Simulation summary

formula & symmetry & system & method & remark & result \\
\hline
rhombohedral LaFeO₃ & R3̄c & - & r2SCAN+rVV10 & doubtful: the average over energy may be far from the value at the Fermi level itself, and can even change the other way & DOS within ~0.2 eV of E_F 0.220 states/eV per atom \\
SnSeTe & P3m1 & - & vdW-DF-cx & - & DOS within ~0.2 eV of E_F 0.586 states/eV per atom; Fermi velocity averaged over the Fermi surface 6.852 10⁵ m/s \\
tetragonal WNi₂Al & P4/mmm & - & HSE06 & - & DOS within ~0.2 eV of E_F 0.616 states/eV per atom; Fermi velocity averaged over the Fermi surface 5.177 10⁵ m/s \\
YRuSi & P4/nmm & on the lattice of YFeSi & revTPSS & - & DOS within ~0.2 eV of E_F 0.727 states/eV per atom \\
monoclinic TaSnSi₂CGe₃ & Cm & - & r2SCAN+rVV10 & - & DOS within ~0.2 eV of E_F 0.288 states/eV per atom \\
cubic TaCo₂Ga & Fm3̄m & -3.6% (001) biaxial strain & v2-sregTM & - & DOS within ~0.2 eV of E_F 0.217 states/eV per atom; Fermi velocity averaged over the Fermi surface 4.169 10⁵ m/s; spin polarization ratio near the Fermi energy 96.31 %; largest on-site spin moment 1.047 μ_B \\
cubic LiTiCu₄ & F4̄3m & - & HSE06 & - & DOS within ~0.2 eV of E_F 0.542 states/eV per atom; Hill shear modulus 51.02 GPa; Hill Young's modulus E_H 131.7 GPa; elastic modulus C11 153.2 GPa; elastic modulus C12 80.70 GPa; elastic modulus C44 64.13 GPa \\
AuBiTe2 & R-3m & - & HSE06 & - & DOS within ~0.2 eV of E_F 0.257 states/eV per atom; Fermi velocity averaged over the Fermi surface 8.512 10⁵ m/s \\
hexagonal VSe & P6₃/mmc & -2% [0001] uniaxial strain & r2SCAN-L & not the ground state & DOS within ~0.2 eV of E_F 0.372 states/eV per atom; Fermi velocity averaged over the Fermi surface 3.618 10⁵ m/s; spin polarization ratio near the Fermi energy 0.40 %; largest on-site spin moment 2.419 μ_B \\
orthorhombic MoAgCu₂ & Pmm2 & - & r2SCAN+SOC & - & DOS within ~0.2 eV of E_F 0.703 states/eV per atom; Fermi velocity averaged over the Fermi surface 3.070 10⁵ m/s \\
tetragonal Nb₃Pd₂ & I4/mmm & - & r2SCAN-L & - & DOS within ~0.2 eV of E_F 0.765 states/eV per atom \\
tetragonal La₂InGa & P4/mmm & - & v2-sregTM & - & DOS within ~0.2 eV of E_F 0.553 states/eV per atom; Fermi velocity averaged over the Fermi surface 3.446 10⁵ m/s \\
LuTe & P-6m2 & on the lattice of ZrTe & SCAN & - & DOS within ~0.2 eV of E_F 0.892 states/eV per atom; Fermi velocity averaged over the Fermi surface 4.103 10⁵ m/s \\
HfRh2Zn & Fm-3m & - & HSE06 & - & DOS within ~0.2 eV of E_F 0.122 states/eV per atom \\
YLu3Sb2Se2 & Cm & on the lattice of YLu3Sb2Te2 & HSE06 & - & DOS within ~0.2 eV of E_F 0.388 states/eV per atom \\
tetragonal Au₆In & P4/mmm & cell parameters taken from Au₆Ag & PBEsol & - & DOS within ~0.2 eV of E_F 0.307 states/eV per atom \\